Simulation summary

HfSi2N4 [I-42d, tetragonal] / PET-OMat-S (machine-learned potential) / ΔEf: -1.20 eV per atom